{"formula": "NbOI3 (niobium oxytriiodide)", "sg": "C2", "case": "valence-band holes", "xc": "r²SCAN+SOC", "remark": "The undoped crystal's own electrons and holes change the coefficient by 10 μV/K or more up to 10¹⁹ per cm³ at 900 K, and the second set's often at heavier doping and lower temperature too. Those values hang on the gap, and on giving electrons and holes the same relaxation time. r2SCAN usually makes a gap too narrow. HSE06 gives these bands a gap of 1.42 eV", "S at carrier concentration 1e+18 cm⁻³ and T = 900 K [uV/K]": 479, "S at carrier concentration 1e+19 cm⁻³ and T = 900 K [uV/K]": 485, "S at carrier concentration 1e+20 cm⁻³ and T = 900 K [uV/K]": 301, "S at carrier concentration 1e+21 cm⁻³ and T = 900 K [uV/K]": 104}
{"formula": "CsLiF2", "sg": "C2/c", "case": "electrons", "xc": "HSE06+SOC", "S at carrier concentration 1e+18 cm⁻³ and T = 900 K [uV/K]": -548, "S at carrier concentration 1e+19 cm⁻³ and T = 900 K [uV/K]": -352, "S at carrier concentration 1e+20 cm⁻³ and T = 900 K [uV/K]": -169}
{"formula": "Cu2HgSnTe3S", "sg": "Cm", "case": "n-type carriers", "xc": "r²SCAN+SOC", "remark": "The undoped crystal's own electrons and holes change the coefficient by 10 μV/K or more up to 10¹⁹ per cm³ at 300 K, up to 10¹⁹ at 600 K and up to 10²⁰ at 900 K, and the second set's often at heavier doping and lower temperature too. Those values, of which some even have their sign reversed, hang on the overlap, and on giving electrons and holes the same relaxation time. r2SCAN can close a real gap. HSE06 gives these bands a gap of 0.25 eV", "S at carrier concentration 1e+18 cm⁻³ and T = 900 K [uV/K]": -24, "S at carrier concentration 1e+19 cm⁻³ and T = 900 K [uV/K]": -32, "S at carrier concentration 1e+20 cm⁻³ and T = 900 K [uV/K]": -85, "S at carrier concentration 1e+21 cm⁻³ and T = 900 K [uV/K]": -50}
{"formula": "Tl2Hg2PdCl8", "sg": "C2/m", "case": "n-type carriers", "xc": "r²SCAN+SOC", "S at carrier concentration 1e+18 cm⁻³ and T = 900 K [uV/K]": -744, "S at carrier concentration 1e+19 cm⁻³ and T = 900 K [uV/K]": -545, "S at carrier concentration 1e+20 cm⁻³ and T = 900 K [uV/K]": -346, "S at carrier concentration 1e+21 cm⁻³ and T = 900 K [uV/K]": -136}
{"formula": "Sr2Sn", "sg": "Pnma", "case": "electrons", "xc": "r²SCAN+SOC", "remark": "The undoped crystal's own electrons and holes change the coefficient by 10 μV/K or more up to 10¹⁸ per cm³ at 600 K and up to 10¹⁹ at 900 K, and the second set's often at heavier doping and lower temperature too. Those values hang on the gap, and on giving electrons and holes the same relaxation time. r2SCAN usually makes a gap too narrow. HSE06 gives these bands a gap of 0.57 eV", "S at carrier concentration 1e+18 cm⁻³ and T = 900 K [uV/K]": -261, "S at carrier concentration 1e+19 cm⁻³ and T = 900 K [uV/K]": -342, "S at carrier concentration 1e+20 cm⁻³ and T = 900 K [uV/K]": -220, "S at carrier concentration 1e+21 cm⁻³ and T = 900 K [uV/K]": -102}
{"formula": "LiYGa4", "sg": "P-6m2", "case": "electrons", "xc": "r²SCAN+SOC", "remark": "The undoped crystal's own electrons and holes change the coefficient by 10 μV/K or more up to 10²⁰ per cm³ at 300 K, up to 10²¹ at 600 K and up to 10²¹ at 900 K, and the second set's often at heavier doping and lower temperature too. Those values hang on the overlap, and on giving electrons and holes the same relaxation time. r2SCAN can close a real gap. HSE06 gives these bands no gap", "S at carrier concentration 1e+18 cm⁻³ and T = 900 K [uV/K]": -34, "S at carrier concentration 1e+19 cm⁻³ and T = 900 K [uV/K]": -35, "S at carrier concentration 1e+20 cm⁻³ and T = 900 K [uV/K]": -42, "S at carrier concentration 1e+21 cm⁻³ and T = 900 K [uV/K]": -71}
{"formula": "A-type dysprosium oxide", "case": "valence-band holes", "xc": "r²SCAN+SOC", "S at carrier concentration 1e+18 cm⁻³ and T = 900 K [uV/K]": 803, "S at carrier concentration 1e+19 cm⁻³ and T = 900 K [uV/K]": 606, "S at carrier concentration 1e+20 cm⁻³ and T = 900 K [uV/K]": 411, "S at carrier concentration 1e+21 cm⁻³ and T = 900 K [uV/K]": 238}
{"formula": "Mg5Si2O8F2", "sg": "P21/c", "case": "n-type carriers", "xc": "HSE06+SOC", "S at carrier concentration 1e+18 cm⁻³ and T = 900 K [uV/K]": -531, "S at carrier concentration 1e+19 cm⁻³ and T = 900 K [uV/K]": -334, "S at carrier concentration 1e+20 cm⁻³ and T = 900 K [uV/K]": -153}